double perovskite Sr<sub>2</sub>YTaO<sub>6</sub>, vacant yttrium site (VY) / r²SCAN with HSE06 band edges / number of unpaired electrons in the 0 charge state: 1 / number of unpaired electrons in the -1 charge state: 0.00
orthorhombic Ba<sub>2</sub>SiO<sub>4</sub>, interstitial silicon (Si<sub>i</sub>) / r²SCAN with HSE06 band edges / number of unpaired electrons in the 0 charge state: 0.00
YOF (Pnma, no. 62), carbon-on-oxygen substitution (CO) / r²SCAN with HSE06 band edges / number of unpaired electrons in the +2 charge state: 2
InSbO<sub>4</sub> (P2<sub>1</sub>/c, no. 14), vacant indium site (VIn) / r²SCAN with HSE06 band edges / number of unpaired electrons in the +3 charge state: 2
K<sub>2</sub>Zn(H<sub>2</sub>P<sub>2</sub>O<sub>7</sub>)<sub>2</sub>·2H<sub>2</sub>O (P-1, no. 2), vacant hydrogen site (VH), 2i Wyckoff site with reduced coordinates (0.45, 0.23, 0.43) / r²SCAN with HSE06 band edges / number of unpaired electrons in the +1 charge state: 0.00 / number of unpaired electrons in the 0 charge state: 1 / number of unpaired electrons in the -1 charge state: 0.00
sulvanite Cu3NbS4 (P-43m), Mg on Cu's site / r²SCAN with HSE06 band edges / number of unpaired electrons in the -1 charge state: 2
Si-I, lattice vacancy (VSi) / r²SCAN with HSE06 band edges (remark: In silicon the first supercell misses the pairing of the vacancy's bonds. The larger one starts from its structures, and may miss that too, so +1 can come out stable, which it isn't) / number of unpaired electrons in the +2 charge state: 0.00
sulvanite-type Cu3VTe4 (P-43m), I on Te's site / r²SCAN+rVV10 with HSE06 band edges (remark: further charges may be stable) / number of unpaired electrons in the -1 charge state: 2
GaAlO<sub>3</sub> (Pna2<sub>1</sub>, no. 33), interstitial aluminum (Al<sub>i</sub>) / r²SCAN with HSE06 band edges (remark: further charges may be stable) / number of unpaired electrons in the +3 charge state: 0.00 / number of unpaired electrons in the +2 charge state: 1
MoO<sub>3</sub> (Pna2<sub>1</sub>, no. 33), tantalum-on-molybdenum substitution (TaMo) / r²SCAN with HSE06 band edges / number of unpaired electrons in the +3 charge state: 2
Sr<sub>2</sub>CaBN<sub>3</sub> (P4/mmm, no. 123), nitrogen on the boron site (NB) / r²SCAN with HSE06 band edges (remark: further charges may be stable) / number of unpaired electrons in the -2 charge state: 2
Y<sub>3</sub>CuO<sub>6</sub> (P-1, no. 2), interstitial copper (Cu<sub>i</sub>) / r²SCAN with HSE06 band edges (remark: further charges may be stable) / number of unpaired electrons in the +1 charge state: 2
BaGa2Si2O8 (C2/c), Sn on Ga's site, site 8f at 0.08 0.12 0.53 / r²SCAN with HSE06 band edges / number of unpaired electrons in the +1 charge state: 0.00 / number of unpaired electrons in the 0 charge state: 1 / number of unpaired electrons in the -1 charge state: 0.00
ScGeSbO<sub>6</sub> (P4<sub>2</sub>nm, no. 102), vacant antimony site (VSb) / r²SCAN with HSE06 band edges / number of unpaired electrons in the +3 charge state: 2